Computed values

compound; functional; shortest bond from adsorbate Co to surface Co [Å]; shortest bond from adsorbate Co to surface Al [Å]; shortest bond from adsorbate P to surface Co [Å]; shortest bond from adsorbate H to surface Co [Å]; longest Co-P bond length within the adsorbate [Å]; longest F-P bond length within the adsorbate [Å]
CoH(PF2)(PF3) adsorbed on the Al/Co-terminated CoAl(110) surface; rev-vdW-DF2; 2.32; 2.44; 2.09; 1.60; 2.05; 1.61